First-principles data

According to r²SCAN, an O atom (bonded to 2 In, 1 Ga and 1 Zn at 1.88 to 2.22 Å) in amorphous InGaZnO4 (cooled at 270 K/ps) (defect-free, quenched sample 8) (remark: such values missed their lab check; a learned potential made the glass) has a quadrupole coupling C_Q of ¹⁷O of -3.72 MHz and a field-gradient asymmetry η of 0.69.